DFT results

HfO2/SiO2 on Si(110), Si dangling bond (backed by three Si, a centre of the Pb family) with added F near the interface, 0.6 Å into the Si from interface 4, the lower (110) face of Si against SiO2 by HSE (remark: one site in one model; the site was built around H, so may be tight; a lower structure may be missing; not checked against measurements) -> energy of the passivation reaction with respect to free F2 molecules, for a Fermi level at the center of the Si bandgap (negative values exothermic) -4.85 eV, passivation energy with HF, releasing 1/2 H2 (negative if exothermic, Fermi level at Si midgap) -1.95 eV
near-interfacial V_O defect with one F atom added, a-La2O3 on a-SiO2, at a depth of 1.8 Å in amorphous La2O3 from interface 1 by r²SCAN (remark: one site in one model; the defect moves or rebonds away from this site; a lower structure may be missing; includes a wider rearrangement of the stack; not checked against measurements) -> passivation energy with respect to molecular F2 for E_F at midgap of amorphous La2O3 (exothermic < 0) -4.77 eV, defect passivation energy using HF precursor, 1/2 H2 released, mid-gap Fermi level of amorphous La2O3 (negative = energy released) -1.95 eV